DFT results

BaLaPSe (R3m); r2SCAN; elastic modulus C44: 38.59 GPa; isotropic Poisson ratio (VRH): 0.250; longitudinal acoustic velocity (polycrystalline average): 4.394 km s⁻¹; aggregate shear-wave velocity VS: 2.537 km s⁻¹; elastic-constant Debye temperature TD: 263.8 K
Mg5Au4Ge (P4/mmm); MACE-MPA-0 (machine-learned potential); elastic modulus C44: 34.52 GPa; isotropic Poisson ratio (VRH): 0.349; longitudinal acoustic velocity (polycrystalline average): 3.278 km s⁻¹; aggregate shear-wave velocity VS: 1.579 km s⁻¹; elastic-constant Debye temperature TD: 200.8 K
CaMgAl (P-62m); MACE-MPA-0 (machine-learned potential) (remark: doubtful: it relaxed to a cell whose proportions differ from the given one's by over 8%); elastic modulus C44: 35.90 GPa; isotropic Poisson ratio (VRH): 0.244; longitudinal acoustic velocity (polycrystalline average): 5.666 km s⁻¹; aggregate shear-wave velocity VS: 3.299 km s⁻¹; elastic-constant Debye temperature TD: 370.1 K
FeCoPtNi (R3m); EAM (force field) (remark: doubtful: the cell is unstable against strain in DFT); elastic modulus C44: 45.05 GPa; isotropic Poisson ratio (VRH): 0.369; longitudinal acoustic velocity (polycrystalline average): 4.327 km s⁻¹; aggregate shear-wave velocity VS: 1.970 km s⁻¹; elastic-constant Debye temperature TD: 289.3 K
NbNi3 (P63/mmc); SevenNet-l3i5 (machine-learned potential); elastic modulus C44: 38.40 GPa; highest Gamma-point phonon wavenumber of the calculated cell: 249.1 1/cm; isotropic Poisson ratio (VRH): 0.408; longitudinal acoustic velocity (polycrystalline average): 5.351 km s⁻¹; aggregate shear-wave velocity VS: 2.113 km s⁻¹; elastic-constant Debye temperature TD: 308.3 K
Pt2AgGa2 (P4/mbm); PET-MAD-S 1.6 (machine-learned potential); elastic modulus C44: 32.44 GPa; isotropic Poisson ratio (VRH): 0.371; longitudinal acoustic velocity (polycrystalline average): 3.795 km s⁻¹; aggregate shear-wave velocity VS: 1.717 km s⁻¹; elastic-constant Debye temperature TD: 229.7 K
Li2TeF6 (P312); SevenNet-l3i5 (machine-learned potential); elastic modulus C44: 7.72 GPa; isotropic Poisson ratio (VRH): 0.404; longitudinal acoustic velocity (polycrystalline average): 3.357 km s⁻¹; aggregate shear-wave velocity VS: 1.345 km s⁻¹; elastic-constant Debye temperature TD: 194.1 K
Y3Ge2 (P4/mbm); SevenNet-l3i5 (machine-learned potential); elastic modulus C44: 34.32 GPa; isotropic Poisson ratio (VRH): 0.302; longitudinal acoustic velocity (polycrystalline average): 4.543 km s⁻¹; aggregate shear-wave velocity VS: 2.421 km s⁻¹; elastic-constant Debye temperature TD: 276.5 K